Computed values

We ran the study of a defect (r2SCAN, against HSE06's band edges) on Mn on Si's site in 6H-SiC (P63mc) and found that its defect formation energy E_f (E_F at midgap, most favorable chemical potentials) is 2.53 eV.

When BaCdGeTe4 (Ama2) is calculated with r2SCAN+rVV10, the enthalpy of formation is -0.8 eV per atom.

When Sb3SiZr5 (P6_3/mcm) is calculated with DFT-r2SCAN, the enthalpy of formation is -0.9 eV per atom.

When Fe4Ge7Zr4 (I4/mmm) is calculated with DFT-r2SCAN, the calculated band gap is 0.0 eV.

When Zn3Se2S (Cmc21) is calculated with HSE06+D3, the calculated E_g^dir is 2.87 eV, the calculated band gap in the presence of spin-orbit coupling is 2.77 eV, the D_calc is 5.05 g/cc and the ΔE vs. competing phases is 8 meV per atom.

We ran DFT-r2SCAN on CaIn (I4/mmm) and found that its enthalpy of formation is -0.6 eV per atom.

When C15Nb4OZr12 (R3m) (NSP calculation) is calculated with DFT-r2SCAN, the enthalpy of formation is -1.1 eV per atom.

When the Sb2Zn3 (001) surface (P4_2/nmc) is calculated with r2SCAN+rVV10, the electron work function is 4.4 eV.

We ran HSE06 with spin-orbit coupling where it matters, averaged at 300 K, over all directions on ordered Mg0.5Cd0.5GeP2 (I-4) and found that its ⟨m_h*⟩ (HSE06) is 0.50 m_0.

We ran PET-MAD on AgPt5Sc6 (Immm) (temperature: 1200) and found that its maximum minus minimum axial CTE (300–1200 K, uMLIP MD) is 2.0 10⁻⁶/K.

When BMgSc (P-3m1) is calculated with DFT-r2SCAN, the average volume per atom is 17 A^3/atom.

When the Ni4Sc5Si6 (123) surface (Immm) (NSP calculation) is calculated with DFT-PBEsol, the electron work function is 4.1 eV.